PET-OMAD-S (machine-learned potential) gives AlO (Imm2, orthorhombic) a lowest zone-center optical phonon frequency (negative if imaginary) of 179.4 cm^-1.